DFT results

* amorphous 1:3:6 indium-gallium-zinc oxide, O atom (neighbours Ga at 1.85 Å (which has 3 O), Zn at 1.99 Å (4 O), In at 2.17 Å (5 O); 2.41 Å from the defect) at an O vacancy (charge 0; the missing O was bonded to 1 In, 2 Ga and 1 Zn; nearest metals Ga at 1.7 Å, Ga at 1.7 Å, Zn at 1.8 Å, In at 2.7 Å and Ga at 3.2 Å), 1 eV broadening, energy scale calibrated to ZnO's measured peak: LAK with a full core hole on r2SCAN geometries (remark: not checked against measurements; a learned potential made the glass) peak cross-section of the O K-edge absorption (1st of 3 peaks) 0.79 Mb, peak cross-section of the O K-edge absorption (2nd of 3 peaks) 0.96 Mb, peak cross-section of the O K-edge absorption (3rd of 3 peaks) 0.50 Mb
* amorphous 4:2:3 indium-gallium-zinc oxide, O atom (neighbours In at 2.08 Å (which has 4 O), In at 2.09 Å (5 O), In at 2.21 Å (6 O); 2.28 Å from the defect) at an O vacancy (charge +2; the missing O was bonded to 4 In; nearest metals In at 2.3 Å, In at 2.3 Å, In at 2.6 Å, In at 2.6 Å and In at 3.3 Å), 1 eV broadening, energy scale calibrated to ZnO's measured peak: LAK with a full core hole on r2SCAN geometries (remark: not checked against measurements; a learned potential made the glass) peak cross-section of the O K-edge absorption (1st of 3 peaks) 1.12 Mb, peak cross-section of the O K-edge absorption (2nd of 3 peaks) 0.50 Mb, peak cross-section of the O K-edge absorption (3rd of 3 peaks) 0.53 Mb
* amorphous In-Ga oxide (In:Ga = 3:1), O atom (neighbours Ga at 1.84 Å (which has 4 O), In at 2.10 Å (6 O), In at 2.17 Å (6 O); 2.51 Å from the defect) at an O vacancy (charge 0; the missing O was bonded to 1 In and 2 Ga; nearest metals Ga at 1.5 Å, In at 1.9 Å, Ga at 2.4 Å, Ga at 2.7 Å and Ga at 3.5 Å), 1 eV broadening, energy scale calibrated to ZnO's measured peak: r2SCAN with half a core hole (remark: not checked against measurements; a learned potential made the glass) peak cross-section of the O K-edge absorption (1st of 2 peaks) 0.83 Mb, peak cross-section of the O K-edge absorption (2nd of 2 peaks) 0.97 Mb
* non-crystalline InGaZnO4, O atom (of a hydroxyl; neighbours In at 2.23 Å (which has 5 O), In at 2.28 Å (6 O), In at 2.52 Å (6 O); H at 0.974 Å; 0.97 Å from the defect) at interstitial H (charge +1; as a hydroxyl; nearest metals In at 2.4 Å, In at 2.6 Å, Ga at 2.9 Å, In at 3.0 Å and Ga at 3.1 Å), 1 eV broadening, energy scale calibrated to ZnO's measured peak: LAK with a full core hole on r2SCAN geometries (remark: not checked against measurements; a learned potential made the glass) peak cross-section of the O K-edge absorption (1st of 2 peaks) 1.66 Mb, peak cross-section of the O K-edge absorption (2nd of 2 peaks) 0.77 Mb
* amorphous 2:1:2 indium-gallium-zinc oxide, O atom (neighbours Ga at 1.85 Å (which has 4 O), Ga at 1.87 Å (4 O), Zn at 2.09 Å (3 O); 3.16 Å from the defect) at an O vacancy (charge 0; the missing O was bonded to 1 In, 1 Ga and 2 Zn; nearest metals Zn at 1.6 Å, Ga at 1.8 Å, Zn at 1.8 Å, In at 2.9 Å and Zn at 3.4 Å), 1 eV broadening, energy scale calibrated to ZnO's measured peak: r2SCAN with half a core hole (remark: not checked against measurements; a learned potential made the glass) peak cross-section of the O K-edge absorption (1st of 4 peaks) 0.87 Mb, peak cross-section of the O K-edge absorption (2nd of 4 peaks) 1.17 Mb, peak cross-section of the O K-edge absorption (3rd of 4 peaks) 1.36 Mb, peak cross-section of the O K-edge absorption (4th of 4 peaks) 0.48 Mb
* amorphous In-Ga-Zn oxide (In:Ga:Zn = 10:1:1), O atom (of a hydroxyl; neighbours Zn at 2.12 Å (which has 4 O), In at 2.19 Å (5 O), In at 2.20 Å (6 O); H at 0.982 Å; 0.98 Å from the defect) at interstitial H (charge +1; as a hydroxyl; nearest metals In at 2.5 Å, In at 2.6 Å, Zn at 2.8 Å, In at 3.1 Å and Ga at 3.3 Å), 1 eV broadening, energy scale calibrated to ZnO's measured peak: LAK with a full core hole on r2SCAN geometries (remark: not checked against measurements; a learned potential made the glass) peak cross-section of the O K-edge absorption (1st of 3 peaks) 1.35 Mb, peak cross-section of the O K-edge absorption (2nd of 3 peaks) 1.15 Mb, peak cross-section of the O K-edge absorption (3rd of 3 peaks) 0.74 Mb
* amorphous 4:1:1 indium-gallium-zinc oxide, mean spectrum of 8 random O atoms, defect-free, quenched sample 4, 1 eV broadening, energy scale calibrated to ZnO's measured peak: LAK with a full core hole on r2SCAN geometries (remark: not checked against measurements; a learned potential made the glass) peak cross-section of the O K-edge absorption (1st of 2 peaks) 0.92 Mb, peak cross-section of the O K-edge absorption (2nd of 2 peaks) 0.83 Mb
* amorphous 5:1:6 indium-gallium-zinc oxide, O atom (neighbours Zn at 1.94 Å (which has 5 O), In at 2.04 Å (6 O), In at 2.18 Å (4 O); 3.98 Å from the defect) at an O vacancy (charge 0; the missing O was bonded to 2 In, 1 Ga and 1 Zn; nearest metals Ga at 1.6 Å, In at 1.8 Å, Zn at 2.3 Å, In at 2.7 Å and In at 3.5 Å), 1 eV broadening, energy scale calibrated to ZnO's measured peak: LAK with a full core hole on r2SCAN geometries (remark: not checked against measurements; a learned potential made the glass) peak cross-section of the O K-edge absorption (1st of 4 peaks) 0.81 Mb, peak cross-section of the O K-edge absorption (2nd of 4 peaks) 0.79 Mb, peak cross-section of the O K-edge absorption (3rd of 4 peaks) 0.55 Mb, peak cross-section of the O K-edge absorption (4th of 4 peaks) 0.52 Mb
* a-In-Zn-O (cation ratio In:Zn = 1:1), O atom (neighbours In at 2.09 Å (which has 5 O), In at 2.19 Å (6 O), In at 2.28 Å (6 O), In at 2.34 Å (5 O); 2.37 Å from the defect) at an O vacancy (charge +2; the missing O was bonded to 3 In and 1 Zn; nearest metals Zn at 2.1 Å, In at 2.2 Å, In at 2.5 Å, In at 2.7 Å and Zn at 3.4 Å), 1 eV broadening, energy scale calibrated to ZnO's measured peak: LAK with a full core hole on r2SCAN geometries (remark: not checked against measurements; a learned potential made the glass) peak cross-section of the O K-edge absorption (1st of 4 peaks) 1.07 Mb, peak cross-section of the O K-edge absorption (2nd of 4 peaks) 0.68 Mb, peak cross-section of the O K-edge absorption (3rd of 4 peaks) 0.65 Mb, peak cross-section of the O K-edge absorption (4th of 4 peaks) 0.38 Mb
* amorphous 1:1:4 indium-gallium-zinc oxide, O atom (of a hydroxyl; neighbours Zn at 2.01 Å (which has 4 O), Zn at 2.12 Å (4 O), In at 2.14 Å (5 O); H at 1.011 Å; 1.01 Å from the defect) at interstitial H (charge +1; as a hydroxyl; nearest metals Zn at 2.3 Å, Zn at 2.4 Å, Zn at 2.4 Å, In at 2.5 Å and Zn at 2.6 Å), 1 eV broadening, energy scale calibrated to ZnO's measured peak: r2SCAN with a full core hole (remark: not checked against measurements; a learned potential made the glass; includes a lasting rearrangement of the glass) peak cross-section of the O K-edge absorption (1st of 2 peaks) 1.60 Mb, peak cross-section of the O K-edge absorption (2nd of 2 peaks) 0.46 Mb
* amorphous 2:1:1 indium-gallium-zinc oxide, O atom (neighbours In at 2.06 Å (which has 5 O), In at 2.13 Å (6 O), In at 2.15 Å (5 O); 2.97 Å from the defect) at an O vacancy (charge +2; the missing O was bonded to 1 In and 2 Ga; nearest metals In at 2.1 Å, Ga at 2.6 Å, Ga at 2.7 Å, Zn at 3.2 Å and In at 3.3 Å), 1 eV broadening, energy scale calibrated to ZnO's measured peak: r2SCAN with a full core hole (remark: not checked against measurements; a learned potential made the glass) peak cross-section of the O K-edge absorption (1st of 3 peaks) 0.90 Mb, peak cross-section of the O K-edge absorption (2nd of 3 peaks) 0.94 Mb, peak cross-section of the O K-edge absorption (3rd of 3 peaks) 0.41 Mb
* amorphous 5:1:3 indium-gallium-zinc oxide, O atom (neighbours Zn at 1.92 Å (which has 4 O), In at 2.04 Å (6 O), In at 2.06 Å (6 O)), defect-free, quenched sample 4, 1 eV broadening, energy scale calibrated to ZnO's measured peak: r2SCAN with a full core hole (remark: not checked against measurements; a learned potential made the glass) peak cross-section of the O K-edge absorption (1st of 2 peaks) 0.84 Mb, peak cross-section of the O K-edge absorption (2nd of 2 peaks) 0.76 Mb
* a-In-Ga-O (cation ratio In:Ga = 1:1), O atom (neighbours Ga at 1.80 Å (which has 4 O), Ga at 1.96 Å (5 O), In at 2.05 Å (7 O)), defect-free, quenched sample 1, 1 eV broadening, energy scale calibrated to ZnO's measured peak: LAK with a full core hole on r2SCAN geometries (remark: not checked against measurements; a learned potential made the glass) peak cross-section of the O K-edge absorption (1st of 3 peaks) 1.10 Mb, peak cross-section of the O K-edge absorption (2nd of 3 peaks) 0.64 Mb, peak cross-section of the O K-edge absorption (3rd of 3 peaks) 0.76 Mb
* non-crystalline Ga2O3, O atom (neighbours Ga at 1.88 Å (which has 5 O), Ga at 1.92 Å (4 O), Ga at 1.99 Å (6 O)), defect-free, quenched sample 4, 1 eV broadening, energy scale calibrated to ZnO's measured peak: r2SCAN with half a core hole (remark: not checked against measurements; a learned potential made the glass) peak cross-section of the O K-edge absorption (1st of 4 peaks) 1.03 Mb, peak cross-section of the O K-edge absorption (2nd of 4 peaks) 0.92 Mb, peak cross-section of the O K-edge absorption (3rd of 4 peaks) 0.91 Mb, peak cross-section of the O K-edge absorption (4th of 4 peaks) 0.50 Mb
* non-crystalline In2O3, O atom (neighbours In at 2.09 Å (which has 5 O), In at 2.12 Å (5 O), In at 2.23 Å (7 O)), defect-free, quenched sample 1, 1 eV broadening, energy scale calibrated to ZnO's measured peak: r2SCAN with a full core hole (remark: not checked against measurements; a learned potential made the glass) peak cross-section of the O K-edge absorption (1st of 4 peaks) 1.04 Mb, peak cross-section of the O K-edge absorption (2nd of 4 peaks) 0.68 Mb, peak cross-section of the O K-edge absorption (3rd of 4 peaks) 0.80 Mb, peak cross-section of the O K-edge absorption (4th of 4 peaks) 0.49 Mb
* amorphous 1:2:1 indium-gallium-zinc oxide, O atom (neighbours Ga at 1.84 Å (which has 4 O), Ga at 1.86 Å (4 O), Zn at 1.89 Å (4 O); 2.48 Å from the defect) at an O vacancy (charge +2; the missing O was bonded to 3 Ga; nearest metals Ga at 2.5 Å, Ga at 2.7 Å, Ga at 3.3 Å, Zn at 3.3 Å and Zn at 3.4 Å), 1 eV broadening, energy scale calibrated to ZnO's measured peak: r2SCAN with half a core hole (remark: not checked against measurements; a learned potential made the glass; includes a lasting rearrangement of the glass) peak cross-section of the O K-edge absorption (1st of 2 peaks) 1.33 Mb, peak cross-section of the O K-edge absorption (2nd of 2 peaks) 0.84 Mb